Calculated properties

Q: What does r2SCAN give for F15H2NORb4Ti2 (P1, #1)?
A: The mass density is 3.34 g/cm3, the decomposition energy (negative if stable) is 10 meV atom⁻¹ and the atomisation energy per atom is 4.37 eV/atom.

Q: What does r2SCAN+rVV10 give for As5Rh3W (C2/m, #12)?
A: The average volume per atom is 16.6 Å³ per atom.